According to SevenNet-l3i5 (machine-learned potential), Li2 O5 Sn2 (#37) has a formation enthalpy of -1.62 eV atom⁻¹.
According to PBE+U, Au2 Cd1 Eu1 Ge1 (#129) has a formation enthalpy of -0.40 eV atom⁻¹.